DFT results

## pristine Ru(0001), full inhibitor layer of CF3COOH (bound by CF3COOH → C2O2F3* + ½ H2), 1.57 nm² supercell, coverage of 6.3 molecules/nm²
rev-vdW-DF2//r2SCAN+rVV10 results
remark: r2SCAN+rVV10 missed its lab check on layers' densities and losses
reaction energy per molecule, averaged over the layer: -1.30 eV
reaction energy for re-adsorption of the most weakly bound molecule: -0.24 eV